DFT results

crystal; space group; system; method; remark; result
ordered Hg0.25Zn0.75Se; P3m1; -; TASK; -; "calculated widest DOS gap near the Fermi level E_F 1.395 eV; calculated gap between the highest occupied and lowest unoccupied levels 1.395 eV"
Mn2Li4Br7Cl; Imm2; large pair separation; mBEEF; -; "calculated widest DOS gap near the Fermi level E_F 3.057 eV; calculated gap between the highest occupied and lowest unoccupied levels 3.057 eV"
CdHg4As2I4; P21; -; DD-RSH-CAM; -; "calculated widest DOS gap near the Fermi level E_F 1.897 eV; calculated gap between the highest occupied and lowest unoccupied levels 1.897 eV"
ZrTl2Br6; R-3; -; revPBE0; -; "calculated widest DOS gap near the Fermi level E_F 4.349 eV; calculated gap between the highest occupied and lowest unoccupied levels 4.349 eV"
silver thioarsenate; Pmn2_1; Ta_Ag defect (site 2 of 2), 1 out of 12; HISS; doubtful; calculated widest DOS gap near the Fermi level E_F 0.919 eV
InZnGeN3; P2_1; Ga_Ge defect, 1 out of 6; HSE06 hybrid DFT; doubtful: a missing or small moment may come from starting with too little spin, or none; "calculated widest DOS gap near the Fermi level E_F 1.954 eV; calculated gap between the highest occupied and lowest unoccupied levels 0.000 eV"
ordered Sc0.875In0.125N; Pmmm; O_N defect (site 2 of 5), 1 out of 16; DFT (PBEsol); -; "calculated widest DOS gap near the Fermi level E_F 0.337 eV; calculated gap between the highest occupied and lowest unoccupied levels 0.000 eV"
NiRb2F4; I4/mmm; neutral Vac_Ni defect, calculated in a cell of 28 atoms; AM05; -; calculated widest DOS gap near the Fermi level E_F 3.003 eV